DFT results

| Crystal | Symmetry | System | Method | Remark | Change in fault energy per 1% of sites, estimated for a dilute random solid solution [mJ/m²] |
|---|---|---|---|---|---|
| Hf (hafnium) | P6_3/mmc | copper on a hafnium site at an I2-type (0001) stacking fault | DFT (r2SCAN) | this method missed its lab check | -12.7 |
| Pt (platinum) | Fm-3m | substitutional Si on the Pt site at the (111) intrinsic stacking fault | DFT (r2SCAN) | this method missed its lab check; a lower structure may be missing | -8.5 |